Task: estimate the r2SCAN+SOC result for a niobium atom occupying a hafnium lattice site in ordered Hf0.5Zr1.5N (Cmmm, #65) (1 out of 4).
Answer: substitution energy 0.6 eV

Q: What does GW (G₀W₀@PBEsol) give for MgSeTeZn (R3m, #160)?
A: The computed widest band gap in the vicinity of the Fermi level is 1.218 eV and the computed E_gap (HOMO-LUMO) is 1.218 eV.

Task: estimate the mTASK result for GeSb4S7 (P-3m1).
Answer: computed widest band gap in the vicinity of the Fermi level 1.040 eV and computed E_gap (HOMO-LUMO) 1.040 eV

Task: estimate the PET-MAD-S 1.6 (machine-learned potential) result for NbGe2 (P6422).
Answer: atomic volume 16 Å3/atom

Q: What does r2SCAN give for AuIn3 (Fm-3m, #225)?
A: The near-Fermi-level density of states (DOS, window half-width ≈ 0.4 eV) is 0.408 states/eV per atom.

Q: What does PBEsol give for In4BiSb3 (P-43m)?
A: The formation energy referenced to the F-43m phases of InSb and InBi is 3.712 meV per atom.

Q: What does PBEsol give for Ag substituting for Mg in NaMgSb (P4/nmm) (1 in 16)?
A: The computed widest band gap in the vicinity of the Fermi level is 0.945 eV and the computed E_gap (HOMO-LUMO) is 0.000 eV.

Q: What does r2SCAN+D3(BJ) give for a 2D form of S8Sn3Ti (P2/m, #10) (2L)?
A: The hole effective mass (harmonic mean over directions) is 0.360 m₀.

Task: estimate the HSE06 result for a 2D form of GeSSnTe (Pm, #6) (1L nanosheet) (remark: doubtful: it includes the strain energy of another functional's geometry).
Answer: formation energy per atom -0.2 eV per atom

Q: What does LDA give for PRuSe(010) surface (P2_1/c, #14) (11.8 Å thick)?
A: The electron work function is 5.0 eV.

Task: estimate the r2SCAN result for an antimony atom occupying a copper lattice site in chalcopyrite AlCuS2 (1 out of 10).
Answer: substitution energy 3.5 eV

Q: What does r2SCAN give for Al9LaY2 (C2/m, #12)?
A: The near-Fermi-level density of states (DOS, window half-width ≈ 0.4 eV) is 0.456 states/eV per atom.